{"compound": "KLiNpCl5", "space_group": "C2/c", "method": "r²SCAN+rVV10", "m(Np) [μB]": 3.68}
{"compound": "TlV2WO8", "space_group": "C2/m", "method": "r²SCAN+U", "m(V) [μB]": 0.18, "m(W) [μB]": 0.34}
{"compound": "Mn6Co5Ir", "space_group": "Immm", "method": "r2SCAN meta-GGA", "m(Ir) [μB]": 0.09}
{"compound": "CoRhP", "space_group": "Pnma", "method": "r2SCAN meta-GGA", "m(Co) [μB]": 0.70, "m(Rh) [μB]": 0.08}
{"compound": "Ba2CrTe3", "space_group": "Pnma", "method": "r²SCAN+rVV10", "m(Cr) [μB]": 3.65}
{"compound": "Sr3Rh4Bi4", "space_group": "I-43m", "method": "r²SCAN+rVV10", "m(Rh) [μB]": 0.39}
{"compound": "La4Ni3RuSi4", "space_group": "P-4m2", "method": "r2SCAN meta-GGA", "m(Ru) [μB]": 0.18}
{"compound": "LaCoAsN", "space_group": "P4/nmm", "method": "r2SCAN meta-GGA", "m(Co) [μB]": 0.65}
{"compound": "SrCa3Rh", "space_group": "Pm-3m", "method": "r2SCAN meta-GGA", "m(Sr) [μB]": 0.15, "m(Rh) [μB]": 0.16}
{"compound": "Fe11Si", "space_group": "Cmmm", "method": "r2SCAN meta-GGA", "m(Si) [μB]": -0.13}
{"compound": "Cu(BF4)2", "space_group": "C2/m", "method": "r²SCAN+rVV10", "m(Cu) [μB]": 0.77}
{"compound": "BaPdAsO6", "space_group": "P312", "method": "r2SCAN meta-GGA", "m(Pd) [μB]": 0.23, "m(O) [μB]": 0.11}
{"compound": "FeNiRh2", "space_group": "P4/mmm", "method": "r2SCAN meta-GGA", "m(Fe) [μB]": 3.31, "m(Ni) [μB]": 0.84, "m(Rh) [μB]": 0.75}
{"compound": "Na2PdIrF8", "space_group": "P-1", "method": "r2SCAN meta-GGA", "m(Ir) [μB]": 0.50}
{"compound": "CaNpCl6", "space_group": "R-3", "method": "r²SCAN+rVV10", "m(Np) [μB]": 2.86}
{"compound": "MgCo5MnO12", "space_group": "P1", "method": "r²SCAN+U+rVV10", "m(Mn) [μB]": 2.61}